First-principles data

When FePtPdNi in Pmmm is calculated with DFT (PBEsol), the net magnetic moment is 1.18 μB per atom.